Formula & System & Method & Remark & RA_↑ [fΩ m²] & RA of the spin-down channel alone [fΩ m²] \\
\hline
Mn substituting for Si at the (101) twin boundary in C54 TiSi2 & 2.49 solutes/nm², a < b < c setting & LDA + Landauer transport & the same calculation in r2SCAN missed its lab check on pure metals' clean boundaries; what a magnetic solute adds depends strongly on the functional; may not be converged & 1.87 & 3.15 \\